Computed values

* Ba3Ru2O7 (I4/mmm): DFT-r2SCAN magnetization M 0.34 μB per atom
* CrMn2FeN (P4/mmm): DFT-r2SCAN magnetization M 1.29 μB per atom
* Na2NpHfN4 (P2/m): DFT-r2SCAN magnetization M 0.00 μB per atom
* Sr3Ca2Ga2 (C2/m): DFT-r2SCAN magnetization M 0.03 μB per atom